Calculations on Hf(HN(CH3)2)(N(CH3)2)2CpN adsorbed on Hf/N-terminated HfN(100) with rev-vdW-DF2 (remark: the program warned about an electronic state) yield a Hf-C bond length within the adsorbate of 2.83 Å and a longest C-C bond length within the adsorbate of 1.44 Å.